r²SCAN+rVV10 run on GeBiSbTe4 in R3m finished: directionally averaged hole effective mass (harmonic mean) = 0.060 m_e
GGA-PBE run on AgBiAsI in R3m finished: unit-cell edge length a = 4.213 Å, lattice parameter c = 22.89 Å, ρ_calc = 7.344 g/cm^3, mean nearest-neighbour distance = 2.918 Å, minimum distance between any two atoms = 2.872 Å
LDA run on (1 0 0) tetragonal GeSc2Te4 surface in I-4m2, 8.9 Å film finished: surface energy σ = 0.42 J/m2
PET-OMAD-S (machine-learned potential) run on (1 0 0) monoclinic Cu2NI surface in C2, 7.0 Å film finished: surface energy σ = 0.44 J/m2
PET-OMat-S (machine-learned potential) run on rhombohedral ordered In0.5Ga0.5N in R3m, V_{Ga} (q = 0) center, 28-atom cell, from the pure elements finished: formation energy E_f = 6.61 eV
GGA-PBEsol run on orthorhombic SrPbLa4O8 in Amm2 finished: calculated band gap = 2.93 eV
GGA-PBEsol run on PtNiGeSi in Pmn21, (100) surface, 5.3 Å film finished: mean nearest-neighbour distance = 2.319 Å, distance between the top and bottom atomic planes of the slab = 3.598 Å, minimum distance between any two atoms = 2.231 Å
SevenNet-0 (machine-learned potential) run on MgZn5O6 in Cm, neutral Zn vacancy (site 4 of 5), 24-atom cell, from the pure elements finished: formation energy E_f = 5.47 eV
GGA-PBE run on monoclinic In3Al2GaN6 in C2/m (remark: doubtful) finished: effective mass of electrons = 0.30 m_e
GGA-PBEsol run on Y3ScGaInN6 in Cm (remark: doubtful: the cell and its end members may not have kept one structure) finished: formation energy referenced to the Cm phases of Y3Sc2InN6 and Y3Ga2InN6 = 10.37 meV/atom
GGA-PBEsol run on Ni, (0001) film, about 10 Å thick, with Au for the outermost Ni finished: DOS near EF (about ±0.2 eV) = 1.316 states/eV per atom, electron spin polarization in an energy window around EF = -74.87 %, largest local spin magnetic moment μ_spin = 0.666 Bohr magnetons
vdW-DF-cx run on rhombohedral GeSb2Se2Te2 in R3m, sheet, 1 layer finished: calculated direct gap Eg,dir = 0.355 eV
mBJ run on triclinic Mg4Si3GeN8 in P1 finished: directionally averaged hole effective mass (harmonic mean) = 1.868 m_e
PBE+D3(BJ) run on GaAlB2N4 in Cm, (010) surface, 5.7 Å film finished: E_vac − E_CBM = 2.88 eV
LDA run on Na2Au in I4/mcm, (101) surface, 4.3 Å film finished: mean nearest-neighbour distance = 2.811 Å, distance between the top and bottom atomic planes of the slab = 3.116 Å, minimum distance between any two atoms = 2.689 Å
GGA-PBEsol run on tetragonal MgCdGe2P4 in I-4 (remark: doubtful) finished: effective mass of electrons = 0.19 m_e